First-principles data

| crystal | symmetry | functional | result |
|---|---|---|---|
| SrLaSbTe | No. 160 | r2SCAN+rVV10 | nearest-neighbour bond length d(La–Sb) 3.20 Å; nearest-neighbour bond length d(Sr–Sb) 3.33 Å; nearest-neighbour bond length d(La–Te) 3.34 Å |
| CaTi2S4 | No. 12 | r2SCAN | nearest-neighbour bond length d(Ti–S) 2.44 Å; nearest-neighbour bond length d(Ca–S) 2.79 Å |
| Gd3GaN | Pm-3m | r2SCAN | nearest-neighbour bond length d(Gd–N) 2.40 Å; nearest-neighbour bond length d(Gd–Ga) 3.40 Å |
| In2AsSe | No. 123 | r2SCAN | nearest-neighbour bond length d(In–As) 2.86 Å; nearest-neighbour bond length d(In–Se) 2.86 Å |
| NaPdPaTe3 | No. 63 | r2SCAN+rVV10 | nearest-neighbour bond length d(Pd–Te) 2.68 Å; nearest-neighbour bond length d(Pa–Te) 3.03 Å; nearest-neighbour bond length d(Na–Te) 3.26 Å |
| monoclinic L-histidine (C6H9N3O2) | - | r2SCAN+rVV10 | nearest-neighbour bond length d(H–N) 1.04 Å; nearest-neighbour bond length d(C–H) 1.08 Å; nearest-neighbour bond length d(C–O) 1.25 Å; nearest-neighbour bond length d(C–N) 1.32 Å; NN C–C separation 1.37 Å |
| Y2Co2Al | No. 15 | r2SCAN | NN Co–Co separation 2.27 Å; nearest-neighbour bond length d(Co–Al) 2.54 Å; nearest-neighbour bond length d(Y–Co) 2.87 Å |
| La6Rh3Au | No. 11 | r2SCAN | nearest-neighbour bond length d(La–Rh) 2.79 Å; nearest-neighbour bond length d(La–Au) 3.19 Å |
| MgGaTe3 | No. 11 | r2SCAN+rVV10 | nearest-neighbour bond length d(Ga–Te) 2.59 Å; nearest-neighbour bond length d(Mg–Te) 2.84 Å |
| Fe2Sb3Se | No. 6 | r2SCAN | nearest-neighbour bond length d(Fe–Se) 2.44 Å; nearest-neighbour bond length d(Fe–Sb) 2.54 Å |
| NaAgZrS3 | No. 11 | r2SCAN | nearest-neighbour bond length d(Zr–S) 2.47 Å; nearest-neighbour bond length d(Ag–S) 2.48 Å; nearest-neighbour bond length d(Na–S) 2.76 Å |
| Ni5PdCu6 | No. 71 | r2SCAN | NN Ni–Ni separation 2.44 Å; nearest-neighbour bond length d(Ni–Cu) 2.45 Å; nearest-neighbour bond length d(Ni–Pd) 2.56 Å |
| CsNdZnTe3 | No. 63 | r2SCAN+rVV10 | nearest-neighbour bond length d(Zn–Te) 2.64 Å; nearest-neighbour bond length d(Nd–Te) 3.13 Å; nearest-neighbour bond length d(Cs–Te) 3.80 Å |
| Sc6Ag5Zn | Cmmm | r2SCAN | nearest-neighbour bond length d(Sc–Ag) 2.91 Å; nearest-neighbour bond length d(Sc–Zn) 2.92 Å |
| SrPd2Ge | No. 59 | r2SCAN | nearest-neighbour bond length d(Pd–Ge) 2.56 Å; nearest-neighbour bond length d(Sr–Pd) 3.15 Å |
| MnFe2Ge3 | No. 65 | r2SCAN | NN Fe–Fe separation 2.47 Å; nearest-neighbour bond length d(Mn–Ge) 2.47 Å; nearest-neighbour bond length d(Fe–Ge) 2.50 Å |
| BaPd2In3 | No. 63 | r2SCAN | nearest-neighbour bond length d(Pd–In) 2.70 Å; nearest-neighbour bond length d(Ba–In) 3.56 Å |
| MgHgSe2 | No. 12 | r2SCAN+rVV10 | nearest-neighbour bond length d(Hg–Se) 2.47 Å; nearest-neighbour bond length d(Mg–Se) 2.70 Å |
| Sc2MgZr3 | No. 63 | r2SCAN | NN Zr–Zr separation 3.10 Å; nearest-neighbour bond length d(Sc–Zr) 3.12 Å; nearest-neighbour bond length d(Sc–Mg) 3.21 Å; NN Sc–Sc separation 3.22 Å |
| NiPd5S | No. 123 | r2SCAN | nearest-neighbour bond length d(Pd–S) 2.45 Å; nearest-neighbour bond length d(Ni–Pd) 2.74 Å; NN Pd–Pd separation 2.74 Å |
| NaBrO2·3H2O | No. 2 | r2SCAN+rVV10 | nearest-neighbour bond length d(H–O) 0.97 Å; nearest-neighbour bond length d(Br–O) 1.72 Å; nearest-neighbour bond length d(Na–O) 2.32 Å |
| Zr4AlC2S | No. 187 | r2SCAN | nearest-neighbour bond length d(Zr–C) 2.31 Å; nearest-neighbour bond length d(Zr–S) 2.68 Å; nearest-neighbour bond length d(Zr–Al) 3.05 Å |
| BaCu2Si | R-3m | r2SCAN | nearest-neighbour bond length d(Cu–Si) 2.43 Å; nearest-neighbour bond length d(Ba–Cu) 3.16 Å |
| CuU2Si2O10(OH)2·6H2O | No. 2 | r2SCAN | nearest-neighbour bond length d(H–O) 0.97 Å; nearest-neighbour bond length d(Si–O) 1.61 Å; nearest-neighbour bond length d(U–O) 1.81 Å; nearest-neighbour bond length d(Cu–O) 1.95 Å |
| La2U2Se9 | Pmma | r2SCAN+rVV10 | NN Se–Se separation 2.68 Å; nearest-neighbour bond length d(U–Se) 2.88 Å; nearest-neighbour bond length d(La–Se) 3.03 Å |
| Gd5Si3 | No. 193 | r2SCAN | nearest-neighbour bond length d(Gd–Si) 2.93 Å |
| Zr4Ni2H9 | No. 2 | r2SCAN | nearest-neighbour bond length d(Ni–H) 1.59 Å; nearest-neighbour bond length d(Zr–H) 2.02 Å; NN H–H separation 2.08 Å |
| Rb2Hf(PO4)2 | No. 147 | r2SCAN | nearest-neighbour bond length d(P–O) 1.51 Å; nearest-neighbour bond length d(Hf–O) 2.06 Å; nearest-neighbour bond length d(Rb–O) 2.80 Å |
| HfVSe4 | No. 10 | r2SCAN+rVV10 | nearest-neighbour bond length d(V–Se) 2.53 Å; nearest-neighbour bond length d(Hf–Se) 2.63 Å |
| ScMnRuAl | No. 216 | r2SCAN | nearest-neighbour bond length d(Mn–Al) 2.71 Å; nearest-neighbour bond length d(Sc–Mn) 2.71 Å; nearest-neighbour bond length d(Sc–Ru) 2.71 Å |
| Ca3Y9Al18CrSiO48 | P1 | r2SCAN+U | nearest-neighbour bond length d(Si–O) 1.63 Å; nearest-neighbour bond length d(Al–O) 1.74 Å; nearest-neighbour bond length d(Cr–O) 1.80 Å; nearest-neighbour bond length d(Y–O) 2.27 Å; nearest-neighbour bond length d(Ca–O) 2.31 Å |
| RaCo2P2 | I4/mmm | r2SCAN | nearest-neighbour bond length d(Co–P) 2.20 Å; nearest-neighbour bond length d(Ra–P) 3.42 Å |